Calculated properties

Within vdW-DF3-opt2, lead on the bismuth site (Pb(Bi)) in Cs2LiBiCl6 (cesium lithium bismuth chloride) (Fm-3m) (sublattice concentration 1/4) (remark: doubtful: it includes the strain energy of another functional's geometry) is found to have a substitutional energy of 0.92 eV.
A neutral magnesium vacancy defect (v(Mg)) (site 5 of 5) in Mg-In-Bi compound Mg14InBi (P4/mmm) (cell size N_atoms = 32) was studied in PBEsol, where its mean density of states in a window of roughly ±0.4 eV centred on EF equals 0.416 states/eV per atom.